First-principles data

WC predicts that Ag2PbSe2O8 [R-3m, rhombohedral] (remark: doubtful) has a directionally averaged hole effective mass (harmonic mean) of 3.422 m_0.
r2SCAN meta-GGA predicts that Ga2STe2 [I41md] has a directionally averaged hole effective mass (harmonic mean) of 0.295 m_0.
DFT (PBEsol) predicts that Ba2SnTe3 [P-3m1, trigonal] has a directionally averaged hole effective mass (harmonic mean) of 0.625 m_0, a modulus of rigidity (Hill average) of 18.84 GPa, a Hill-averaged Young's modulus of 48.09 GPa, a single-crystal elastic constant C11 of 58.64 GPa and a single-crystal elastic constant C12 of 17.48 GPa.
AM05 gives MoWO6 [Cmm2, orthorhombic] (remark: doubtful) a directionally averaged hole effective mass (harmonic mean) of 1.685 m_0.
DFT (PBEsol) gives InGaAl2O6 [R3m, rhombohedral] (remark: doubtful) a directionally averaged hole effective mass (harmonic mean) of 1.653 m_0.
DFT (PBEsol) predicts that CsNaGe2H6 [Pm, monoclinic] (remark: doubtful) has a directionally averaged hole effective mass (harmonic mean) of 1.576 m_0.
r2SCAN meta-GGA gives Na2ClI [I-42d, tetragonal] (remark: doubtful) a directionally averaged hole effective mass (harmonic mean) of 6.337 m_0.
rMS-RPBEl predicts that MgCd2ZnS2O2 [Pm] has a directionally averaged hole effective mass (harmonic mean) of 0.535 m_0.
DFT (PBEsol) predicts that Ba2AlNbO6 [Fm-3m, cubic] (remark: doubtful) has a directionally averaged hole effective mass (harmonic mean) of 1.175 m_0.
MS2 predicts that TaPtAl [F-43m, cubic] has a directionally averaged hole effective mass (harmonic mean) of 0.204 m_0.
DFT-LDA gives Y2S2Se [Immm, orthorhombic] (remark: doubtful) a directionally averaged hole effective mass (harmonic mean) of 0.626 m_0.
r2SCAN meta-GGA gives Na3AgAu2F6 [C2/m, monoclinic] (remark: doubtful) a directionally averaged hole effective mass (harmonic mean) of 7.593 m_0.
DFT (PBEsol) predicts that CaCdZnO3 [P21/m, monoclinic] (remark: doubtful) has a directionally averaged hole effective mass (harmonic mean) of 1.390 m_0.
DFT-LDA predicts that Ca4MgTe4S [Immm] has a directionally averaged hole effective mass (harmonic mean) of 0.519 m_0.
TASK gives Li3Au3H4F2 [Cm, monoclinic] (remark: doubtful) a directionally averaged hole effective mass (harmonic mean) of 0.356 m_0.
DFT (PBEsol) gives MgLi2SiSe4 [Pmn21] (remark: doubtful) a directionally averaged hole effective mass (harmonic mean) of 1.204 m_0.
r2SCAN meta-GGA predicts that Ga2SiTe [I-42d] has a directionally averaged hole effective mass (harmonic mean) of 0.167 m_0.
DFT (PBEsol) predicts that LuZrSbO6 [P312, trigonal] (remark: doubtful) has a directionally averaged hole effective mass (harmonic mean) of 2.163 m_0.
HSE06 hybrid DFT predicts that CsNS3 [R3m, rhombohedral] has a directionally averaged hole effective mass (harmonic mean) of 1.548 m_0, a single-crystal elastic constant C11 of 16.96 GPa, a single-crystal elastic constant C12 of 7.07 GPa, a single-crystal elastic constant C13 of 1.30 GPa and a single-crystal elastic constant C33 of 5.93 GPa.
vdW-DF-cx gives Ag2AlBS4 [I-4] a directionally averaged hole effective mass (harmonic mean) of 0.879 m_0.
rVV10 predicts that Sb3AlSe2S2Te2 [Cm] (remark: doubtful) has a directionally averaged hole effective mass (harmonic mean) of 0.438 m_0.
DFT (PBEsol) gives BaSrBiInS5 [Cmc21, orthorhombic] a directionally averaged hole effective mass (harmonic mean) of 0.772 m_0, a modulus of rigidity (Hill average) of 22.83 GPa, a Hill-averaged Young's modulus of 58.71 GPa, a maximum phonon frequency at Γ (simulation cell) of 343.1 1/cm, an excess enthalpy over a mechanical mixture of Cmc21 Ba2BiInS5 and Cmc21 Sr2BiInS5 of 1.099 meV/atom and a Poisson's ratio (Voigt–Reuss–Hill average) of 0.286.
r2SCAN meta-GGA predicts that MgHg2Se3 [P63mc, hexagonal] (remark: doubtful: the gap is so narrow that the bands may be inverted) has a directionally averaged hole effective mass (harmonic mean) of 0.084 m_0.
WC gives RbMg4Sb3 [P4/mmm] a directionally averaged hole effective mass (harmonic mean) of 0.509 m_0.
r2SCAN+rVV10 predicts that Ga2Si2O7 [Fd-3m, cubic] has a directionally averaged hole effective mass (harmonic mean) of 1.488 m_0.
DFT-LDA predicts that Ba2LaBiO6 [R-3, rhombohedral] (remark: doubtful) has a directionally averaged hole effective mass (harmonic mean) of 1.616 m_0.
DFT (PBEsol) predicts that YAg2GaS4 [I-4, tetragonal] (remark: doubtful) has a directionally averaged hole effective mass (harmonic mean) of 1.810 m_0.
DFT (PBEsol) gives Al6P2As3Sb [P3m1, trigonal] a directionally averaged hole effective mass (harmonic mean) of 0.283 m_0, a modulus of rigidity (Hill average) of 37.63 GPa, a Hill-averaged Young's modulus of 96.17 GPa, a single-crystal elastic constant C11 of 127.5 GPa and a single-crystal elastic constant C12 of 49.51 GPa.
OFR2 gives ScInPbBr6 [P312, trigonal] a directionally averaged hole effective mass (harmonic mean) of 1.585 m_0.
DFT (PBEsol) predicts that Mg5S2SeTe2 [R3m, rhombohedral] has a directionally averaged hole effective mass (harmonic mean) of 0.486 m_0.
DFT (PBEsol) gives Ca6ZrS8 [Fm-3m, cubic] a directionally averaged hole effective mass (harmonic mean) of 0.612 m_0, a modulus of rigidity (Hill average) of 36.39 GPa, a Hill-averaged Young's modulus of 89.33 GPa, a single-crystal elastic constant C11 of 119.0 GPa and a single-crystal elastic constant C12 of 22.44 GPa.
DFT (PBEsol) gives CaHgZnS3 [P3m1] a directionally averaged hole effective mass (harmonic mean) of 0.480 m_0.